First-principles data

When Ge2HfTiO6 (P4/mmm) is calculated with PBEsol+U (remark: doubtful), the hole conductivity effective mass (directional harmonic mean) is 1.562 m₀. We ran PBEsol on GeSi2 (P-3m1) (-2% equibiaxial strain in (0001)) (remark: doubtful: the gap is so narrow that the bands may be inverted) and found that its hole conductivity effective mass (directional harmonic mean) is 0.181 m₀.